Formula	Case	Theory	Remark	Result
the reaction Zn(C2H5)(hfac)* → Zn(hfac)* + C2H5* on Ru(0001)	hfac: hexafluoroacetylacetonate	optB88-vdW//rev-vdW-DF2	the same calculation in rev-vdW-DF2 missed its lab check; no saddle, as the path falls straight to the products	maximum energy along the proposed reaction path, relative to the adsorbed reactant 0.33 eV; apparent barrier along the proposed path, referenced to the gas-phase reactant -2.66 eV
the reaction CH3CHCH* → CH3CCH* + H* on Mo(110)	-	r2SCAN+rVV10//rev-vdW-DF2	the same calculation in rev-vdW-DF2 missed its lab check; no saddle, as the path falls straight to the products; the top lies below the separated reactants or products	maximum energy along the proposed reaction path, relative to the adsorbed reactant -0.09 eV
reaction O2* → 2 O* on Ru/Si-terminated CsCl-type RuSi(110)	-	RPBE//rev-vdW-DF2	it probably has a faster way to split; no saddle was found on the path	maximum energy along the proposed reaction path, relative to the adsorbed reactant 0.00 eV; apparent barrier along the proposed path, referenced to the gas-phase reactant -0.77 eV
bond-breaking step that turns adsorbed CHOH into adsorbed COH plus hydrogen adatom on Al/Co-terminated CoAl(110)	-	RPBE//rev-vdW-DF2	no saddle, as the path falls straight to the products; the top lies below the separated reactants or products	maximum energy along the proposed reaction path, relative to the adsorbed reactant -0.14 eV
reaction Ir(PF3)* → Ir* + PF3* on Al/Ir-terminated IrAl(110)	-	rev-vdW-DF2	this method missed its lab check; no saddle, as the path falls straight to the products	maximum energy along the proposed reaction path, relative to the adsorbed reactant 1.09 eV
dissociation step *IrH(PF3)4 → *IrH(PF3)3 + *PF3 on the (111) facet of Ir	-	rev-vdW-DF2	this method missed its lab check; no saddle, as the path falls straight to the products; further bonds break past the saddle	maximum energy along the proposed reaction path, relative to the adsorbed reactant 0.13 eV; apparent barrier along the proposed path, referenced to the gas-phase reactant -0.52 eV
Al(CH3CH(CH2)CH3)(CH3)* → Al(CH3)* + CH3CH(CH2)CH3* on the Al-terminated Al3Ta(110) surface	-	RPBE//rev-vdW-DF2	no saddle was found on the path	maximum energy along the proposed reaction path, relative to the adsorbed reactant 0.08 eV
the reaction MoO(HCl)(NH)Cl3* → MoO(NH)Cl3* + HCl* on Mo/N-terminated β-Mo2N(001)	-	rev-vdW-DF2	this method missed its lab check; no saddle, as the path falls straight to the products; the top lies below the separated reactants or products	maximum energy along the proposed reaction path, relative to the adsorbed reactant -0.01 eV
the reaction CH2C* → CH2* + C* on Si-terminated hexagonal MoSi2(10-11)	-	optB88-vdW//rev-vdW-DF2	the same calculation in rev-vdW-DF2 missed its lab check; no saddle was found on the path	maximum energy along the proposed reaction path, relative to the adsorbed reactant 1.53 eV
the reaction SiH2I2* → SiHI2* + H* on Si-terminated NbSi2(10-12)	-	optB88-vdW//rev-vdW-DF2	the same calculation in rev-vdW-DF2 missed its lab check; an adsorbate has partly split; it probably has a faster way to split; no saddle, as the path falls straight to the products; further bonds break past the saddle	maximum energy along the proposed reaction path, relative to the adsorbed reactant 0.37 eV
the reaction HCl* → Cl* + H* on Al-terminated RuAl(100)	-	RPBE//rev-vdW-DF2	no saddle was found on the path	maximum energy along the proposed reaction path, relative to the adsorbed reactant 0.08 eV; apparent barrier along the proposed path, referenced to the gas-phase reactant 0.03 eV
Al(CH3CH(CH2)CH3)2(Cp)* → Al(CH3CH(CH2)CH3)2* + (Cp)* on the Al/Ni-terminated NiAl(110) surface	-	optB88-vdW//rev-vdW-DF2	the same calculation in rev-vdW-DF2 missed its lab check; no saddle, as the path falls straight to the products	maximum energy along the proposed reaction path, relative to the adsorbed reactant 0.04 eV; apparent barrier along the proposed path, referenced to the gas-phase reactant -1.17 eV